First-principles data

crystal & space group & system & theory & remark & result \\
\hline
VKCs$_{2}$Br$_{6}$ & Fm-3m, No. 225 & opposite spins on successive (111) layers & DFT (LDA) & - & net moment 0.00 μB per atom \\
Al$_{5}$NbTi$_{6}$ & Cmmm, No. 65 & biaxial ε$_{∥}$ = +1.6%, (010) plane & r2SCAN+SOC & - & density of states within about 0.4 eV of the Fermi level 0.802 states/eV per atom \\
GaY$_{2}$Sc$_{2}$N$_{5}$ & R-3m, No. 166 & - & DFT-r2SCAN & - & hole mass (harmonic mean over directions) 0.564 m_e; shear modulus (Hill average) 97.02 GPa; Young's modulus (Hill average) 249.0 GPa; elastic constant C11 342.2 GPa; elastic constant C12 137.1 GPa \\
WScN$_{3}$ & Pmc2$_{1}$, No. 26 & - & DFT-PBEsol & - & extinction coefficient at 193 nm 2.142 \\
Mg2HgZnS4 & I-42m & +1.5% shear strain between [100] and [001] & DFT-HSE06 & - & calculated band gap 2.80 eV \\
InAlWO6 & P-31c, #163 & under biaxial strain of +2.4% in the (11-20) plane & DFT-HSE06 & - & calculated smallest direct gap 4.134 eV \\
Bi$_{4}$Ca$_{4}$O$_{8}$IBr$_{3}$ & Cm, No. 8 & biaxial ε$_{∥}$ = -1.5%, (010) plane & SCAN0 & - & calculated band gap 5.00 eV \\
AuCa$_{2}$P & R3m, No. 160 & - & WC & without LO-TO splitting & top optical phonon 271 cm⁻¹ \\